Simulation summary

HSE06-D3//r2SCAN+rVV10 predicts that H2O2 adsorbed on hydroxylated monoclinic HfO2(001), with 7.6 bridging OH per nm² (coverage 0.95 per nm², intact) (remark: not checked against measurements) has a ΔE_ads (negative means binding) of -1.12 eV. r2SCAN+rVV10//rev-vdW-DF2 predicts that MoCl5 on Si-precovered (8.9 nm⁻²), Si-terminated Mo3Si(110) (surface cell area 1.35 nm²) (remark: the same calculation in rev-vdW-DF2 missed its lab check on clean surfaces; it may split as it lands) has a binding energy to the surface (negative if bound) of -3.09 eV and a ΔE_ads relative to the clean surface (positive = weaker adsorption) of 0.81 eV. r2SCAN+rVV10//rev-vdW-DF2 gives TaF5 on Al-terminated Al3Ta(110) with 15.1 F atoms per nm² preadsorbed (surface cell area 1.4 nm²) (remark: the same calculation in rev-vdW-DF2 missed its lab check on clean surfaces; the surface itself rearranges; the layer rearranges into a lower form than its reference; an adsorbed state may be short-lived; the layer has a lower arrangement that the search missed; the search may have missed a lower arrangement of the layer; may include a further rebuilding of the surface) a binding energy to the surface (negative if bound) of -0.37 eV. optB88-vdW//rev-vdW-DF2 gives CO on Al/Rh-terminated RhAl(110) with 11.9 preadsorbed Al atoms/nm² (surface cell area 1.01 nm²) (remark: the same calculation in rev-vdW-DF2 missed its lab check on clean surfaces; the surface itself rearranges) a binding energy to the surface (negative if bound) of -0.90 eV and a ΔE_ads relative to the clean surface (positive = weaker adsorption) of 0.91 eV.